Simulation summary

Task: estimate the optPBE-vdW result for GeSb4Se7 (P-3m1) (+4.5% shear strain between [1-100] and [0001]) (remark: without LO-TO splitting).
Answer: ω_max(Γ) 199 cm⁻¹

Q: What does r²SCAN give for HgPbS2 (P-4m2, No. 115) (at 0.5 GPa) (remark: without LO-TO splitting)?
A: The ω_max(Γ) is 255 cm⁻¹.

Task: estimate the GGA-PBEsol result for B5Al3P5As3 (P3m1, No. 156) (remark: without LO-TO splitting).
Answer: ω_max(Γ) 731 cm⁻¹

Q: What does GGA-PBEsol give for WPdCo (Cmcm, No. 63) (remark: without LO-TO splitting)?
A: The ω_max(Γ) is 287 cm⁻¹.

Task: estimate the MACE-MPA-0 (machine-learned potential) result for Cd2GeS4 (I-42m) (remark: without LO-TO splitting).
Answer: ω_max(Γ) 363 cm⁻¹

Task: estimate the PET-MAD-S 1.6 (machine-learned potential) result for TiRuAl2 (F-43m, No. 216) (remark: without LO-TO splitting).
Answer: ω_max(Γ) 368 cm⁻¹

Q: What does GGA-PBEsol give for K4ZnSb2 (R-3m, No. 166) (-1% (10-10) biaxial strain) (remark: without LO-TO splitting)?
A: The ω_max(Γ) is 286 cm⁻¹.

Task: estimate the GGA-PBEsol result for BaPb2N2 (P-3m1, No. 164) (in the unit cell of BaCd2N2) (remark: without LO-TO splitting).
Answer: ω_max(Γ) 444 cm⁻¹

Q: What does GGA-PBEsol give for ordered CdS0.25Se0.5Te0.25 (Pmm2, No. 25) (remark: without LO-TO splitting)?
A: The ω_max(Γ) is 248 cm⁻¹.

Q: What does PET-MAD-S 1.6 (machine-learned potential) give for ScTa5 (P-62m, No. 189) (remark: without LO-TO splitting)?
A: The ω_max(Γ) is 231 cm⁻¹.

Task: estimate the PET-OMat-S (machine-learned potential) result for Hg2ZnSeTe2 (Imm2, No. 44) (remark: without LO-TO splitting).
Answer: ω_max(Γ) 169 cm⁻¹

Task: estimate the PET-OMat-S+D3(BJ) (machine-learned potential) result for IO2F (Cc, No. 9) (+3% (010) biaxial strain) (remark: without LO-TO splitting).
Answer: ω_max(Γ) 855 cm⁻¹